Computed values

Q: What does r2SCAN+rVV10 give for Cl-adsorbed InP(110) (θ = 1.4 Cl/nm², initially adsorbate-free surface) (1.47 nm^2 surface supercell) (remark: a rebuilt layer, which a real surface needn't reach; from a provisional projection)?
A: The average ICOHP per intact In–P backbond prior to modification, for raised surface In coordinated to 2 added Cl is -5.07 eV and the mean ICOHP per surviving In–P back bond on the modified surface (lifted surface In bonded to 2 of the added Cl atoms) is -4.25 eV.